TaNbO5 in Pm, neutral Nb interstitial, under +1% of biaxial strain in the (001) plane (on the ordered crystal's own axes), 28-atom cell, from the pure elements; GGA-PBEsol; formation energy 1.37 eV
In3AlN4 in R3m, neutral Al-on-In antisite (site 3 of 3), 32-atom cell, from the pure elements; PET-OMat-S (machine-learned potential); formation energy -2.75 eV